1. B19 MoRh, +1% biaxial strain in the (100) plane: DFT-PBEsol electronic DOS in a window of about ±0.2 eV centered on the Fermi energy 0.816 states/eV per atom, Fermi-surface average of v<sub>F</sub> 4.874 10⁵ m/s, E(ε) − E(0) 4.747 meV/atom, average in-plane stress (tensile positive) 5.473 GPa
2. Sc<sub>2</sub>BiSe [Pmmn]: optB86b-vdW electronic DOS in a window of about ±0.2 eV centered on the Fermi energy 0.497 states/eV per atom
3. CuInSi<sub>2</sub>O<sub>6</sub> [R3]: DFT-r2SCAN (remark: doubtful) harmonic mean of the directional hole effective masses 4.495 m₀
4. ordered Bi<sub>2</sub>S<sub>1.5</sub>Te<sub>1.5</sub> [Cm], -1.5% biaxial strain in the (0001) plane: r²SCAN+D3(BJ) cell parameter a 7.157 angstrom, length of lattice vector b 4.132 angstrom, cell length c 20.29 angstrom, crystal density 7.329 g/cm^3, mean NN distance 2.942 angstrom, smallest first-neighbour distance of tellurium 2.999 angstrom
5. MgNiAgIn [P-42m]: MACE-MPA-0 (machine-learned potential) bulk modulus B 84 GPa
6. W<sub>3</sub>Pb [Pm-3n]: DFT-PBEsol bulk modulus B 248 GPa
7. CrAl<sub>2</sub> [Pnma], spins alternating (010) planes: DFT-r2SCAN atomic volume 15 Å^3/atom
8. Sn4SeS3 [Pm]: N12 atomic volume 25 Å^3/atom
9. Rb4Mg2SnSi [Amm2]: PET-OMat-S (machine-learned potential) formation energy per atom 0.0 eV per atom
10. Pd3C [P6322]: rSCAN formation energy per atom 0.2 eV per atom
11. K<sub>2</sub>SnSeTe [P2<sub>1</sub>/m]: DFT-PBEsol median optical transition energy 3.160 eV
12. Ge3Si4C3 [Cm], at 8 GPa: DFT-r2SCAN (remark: doubtful: the cell's symmetry or starting geometry may have kept it from a lower structure) atomic volume 13 Å^3/atom
13. Hf<sub>3</sub>Zn<sub>5</sub> [Pmmm]: SevenNet-l3i5 (machine-learned potential) bulk modulus B 103 GPa
14. CrRu<sub>2</sub>Pt<sub>6</sub> [C2/m]: DFT-PBEsol (remark: not the ground state; without LO-TO splitting) top zone-centre optical mode 235 cm^-1
15. RhPt3 [Pm-3m], +1.2% biaxial strain in the (001) plane: r²SCAN-L atomic volume 15 Å^3/atom
16. KRhSe<sub>2</sub> [R-3m]: PBEsol+DMFT largest lasting magnetic moment of any d shell in the paramagnetic regime 0.000 μ_B, largest instantaneous d-electron local moment 1.166 μ_B
17. ordered SnS₀.₂₅Se₀.₂₅Te₀.₅ [Cmmm]: DFT-r2SCAN crystal density 5.947 g/cm^3, mean NN distance 3.025 angstrom, cell parameter a 8.717 angstrom, length of lattice vector b 12.35 angstrom, cell length c 4.363 angstrom, average of the 6 shortest interatomic distances from the Sn site 3.086 angstrom
18. MgZn<sub>5</sub>Se<sub>2</sub>Te<sub>4</sub> [P3m1], -1.2% biaxial strain in the (0001) plane: DFT-r2SCAN harmonic mean of the directional hole effective masses 0.350 m₀, E(ε) − E(0) 2.469 meV/atom, average in-plane stress (tensile positive) -1.210 GPa
19. Pt3Ge [Imma]: SOGGA11 (remark: doubtful: it includes the strain energy of another functional's geometry) formation energy per atom -0.3 eV per atom
20. Mg<sub>4</sub>ZnHgAs<sub>4</sub> [P3m1]: DFT-r2SCAN atomic volume 21 Å^3/atom
21. W<sub>2</sub>CrMn [Fm-3m]: DFT-PBEsol (remark: without LO-TO splitting) top zone-centre optical mode 294 cm^-1
22. C<sub>3</sub>H<sub>2</sub>F<sub>6</sub>O<sub>4</sub>S<sub>2</sub> [P2<sub>1</sub>], at 2 GPa: HSE06+D3 CBM effective mass 3.19 m₀
23. Ca<sub>4</sub>HfZr<sub>3</sub>S<sub>12</sub> [Pm]: DFT-HSE06 calculated E<sub>g</sub> (direct) 1.520 eV
24. Mn4C [Pm-3m]: DFT-r2SCAN (remark: doubtful) bulk modulus B 116 GPa
25. TaRuMn<sub>2</sub>O<sub>8</sub> [Imm2]: PBE+U maximum spin magnetic moment on a single atom 3.850 μ_B
26. MgVO<sub>3</sub> [Cmcm], -3% biaxial strain in the (010) plane: DFT-PBEsol total magnetic moment per atom 0.2 μ_B/atom
27. Fe5CoRh2 [I4/mmm], -2.25% biaxial strain in the (001) plane, other dimensions held: rMS-RPBEl calculated VBM–CBM gap 0.0 eV
28. 6H hexagonal perovskite Ba<sub>3</sub>SrTa<sub>2</sub>O<sub>9</sub>, at 3 GPa: DFT-HSE06 calculated E<sub>g</sub> (direct) 5.824 eV
29. AgTeS<sub>2</sub> [Pmn2<sub>1</sub>], at 1 GPa: DFT-PBEsol atomic volume 22 Å^3/atom
30. spinel zinc gallate [Fd-3m], +1.6% uniaxial strain along [001], other dimensions held: DFT-HSE06 calculated VBM–CBM gap 4.2 eV
31. Ag2IrBr6 [Fm-3m]: DFT-PBEsol (remark: without LO-TO splitting) top zone-centre optical mode 256 cm^-1
32. Bi<sub>2</sub>RuTiO<sub>6</sub> [C2/m]: DFT-PBEsol atomic volume 12 Å^3/atom